Simulation summary

When CrVH (space group Cm) is calculated with DFT (PBE), the minimum distance from Cr to its nearest neighbors is 1.757 angstrom and the longest Cr–neighbour distance in the first coordination sphere is 1.757 angstrom.